Computed values

Task: estimate the r2SCAN meta-GGA result for a Si–Ta defect pair (SiHf–TaHf) in m-HfO2 (ground-state configuration in each charge state) (remark: not checked against measurements).
Answer: lowest diagonal component of the elastic dipole tensor in its principal axes, for charge state -1 and a Fermi level at the valence band edge (positive if it swells the crystal) -6.0 eV, middle principal elastic dipole moment at charge -1, Fermi level at VBM (sign convention: positive expands the crystal) 6.5 eV and P1 in the -1 charge state for EF = Ev (elastic dipole principal values ordered P1 ≥ P2 ≥ P3, positive for dilatation of the crystal) 9.8 eV

Q: What does HSE06-D3(BJ)//r²SCAN+rVV10 with a CCSD(T) cluster correction give for the etch step (*O)3Si(CH3) + HF(g) + H2O(g) → (*O)3SiF + CH4(g) + H2O(g) (HF replacing CH3, with H2O as the proton's relay) on (101) surface of α-cristobalite SiO2 with a single-silanol density of 4.9 nm⁻² (supercell cross-section 1.63 nm²) (remark: not checked against measurements; other bonds change too)?
A: The ΔE_rxn with reactants and products at infinite separation is -1.39 eV, the energy change on forming the adsorbed products from the separated reactants is -1.83 eV and the desorption energy E_des of both gas-phase products is 0.44 eV.

Task: estimate the r2SCAN meta-GGA result for a Mn-for-In substitution (MnIn) in rhombohedral ZnInGaO4 (zinc indium gallium oxide) (space group R3m) (ordered structure, charge state +1, 3 unpaired electrons).
Answer: Mn displacement from the ideal lattice site 0.00 Å

Q: What does r²SCAN+rVV10 give for RuCp2 adsorbed on bare tetragonal SrTiO3(001), SrO-ended (coverage 0.83 per nm², intact) (remark: not checked against measurements; the real surface's reconstruction is left out)?
A: The E_ads (negative for stable adsorption) is -1.00 eV.

Q: What does r²SCAN+rVV10 give for a 3-atom In cluster on bare wurtzite ZnO(10-10) (lowest form found, unreacted with the surface) (remark: this method missed its lab check)?
A: The energy released per atom when isolated adatoms aggregate into the cluster (positive if exothermic) is 0.02 eV, the adatom detachment energy (one atom, final state an isolated adatom) is 0.24 eV and the average binding energy per atom of the supported cluster, free-atom reference (positive = bound) is 2.36 eV.

Q: What does r2SCAN meta-GGA give for an O atom (bonded to 2 In and 2 Zn; to 1 In and 3 Zn without the defect; 2.88 Å from the defect) at an O vacancy (charge +2; the missing O was bonded to 2 In, 1 Ga and 1 Zn; nearest metals In at 1.9 Å, Ga at 2.0 Å, In at 2.6 Å, In at 2.9 Å and Zn at 3.2 Å) in a-In–Ga–Zn–O with cation ratio In:Ga:Zn = 3:1:2 (remark: not checked against measurements; a learned potential made the glass; includes a lasting rearrangement of the glass; without the cell's charged background, about 0.2 eV higher per unit of positive charge; with the core hole its sign may differ)?
A: The O 1s BE shift (initial state only) vs. mean O BE of the defect-free film is 0.17 eV and the initial-state contribution to the O 1s binding energy shift, referenced to the same atom with no defect present is -0.23 eV.

Task: estimate the r2SCAN meta-GGA result for an O atom (bonded to 3 In and 1 Zn at 2.09 to 2.21 Å) in amorphous In-Zn oxide (In:Zn = 2:1) (defect-free, quenched sample 5) (remark: such values missed their lab check; a learned potential made the glass).
Answer: C_Q(¹⁷O) 2.53 MHz and quadrupole asymmetry parameter η 0.36

Q: What does r2SCAN meta-GGA give for In2O3 (Ia-3) with Br on 2.08% of the O sites (9.5×10²⁰ cm⁻³) (periodic array of neutral dopants, at the undoped r2SCAN lattice) (remark: the same calculation in HSE06 missed its lab check)?
A: The spin-orbit correction to the optical effective mass m*_opt in a rigid-band model of the pristine host at equal electron density is 0.0 %.

Task: estimate the DD-RSH-CAM result for a Sc-for-Li substitution (ScLi) in ferroelectric LiNbO3 (space group R3c) (remark: a further charge may be stable).
Answer: most positive stable charge state 2 e and lowest value of q among the stable charge states 0.00 e

Task: estimate the PBEsol on HSE06 geometries result for an Al–P defect pair (AlSi–PSi) in zircon-type HfSiO4 (charge -1, spin 1/2, about C1 symmetry, nucleus: P with 4 O at 1.60 to 1.69 Å, part of the defect and with the most spin) (remark: this charge is never the stable one; the isotropic part lacks core polarization; in a test radical the isotropic part was over 25% off the all-electron value).
Answer: isotropic hfcc a(³¹P) 2744 MHz and axial hyperfine parameter b of phosphorus-31 (with A∥ = a + 2b) 112 MHz

Task: estimate the HSE06 ΔSCF on r²SCAN+rVV10 geometries result for a surface Y atom (bonded to 5 O, and to O of the adsorbate; 1.5 Å below the adsorbate-free surface's top heavy atom; one of 2 alike) beside reacted acetic acid (split into C2H3O2 (on Y) and H (on O)) on surface-hydroxylated bixbyite-structured Y2O3(111) bearing 3.1 bridge-bonded OH per nm² (areal coverage of 0.52 per square nanometer) (remark: its lab check passed, but had no case like this; other products may be lower; less sure for a transition metal in a compound).
Answer: ΔBE(Y 3d5/2) vs. the substrate peak 0.61 eV

Q: What does r²SCAN+rVV10 give for a bilayer of PtSSe (Se-Pt-S from the bottom) on HfS2 in AbC CaB stacking (sites lettered from the bottom, anions in capitals, strained to a common lattice) (remark: not checked against measurements)?
A: The stacking energy relative to AbC AbC is 75.82 meV per unit cell, the perpendicular distance between facing atomic planes of neighbouring layers is 3.714 Å and the potential step ΔV (upper minus lower vacuum) is -645.8 mV.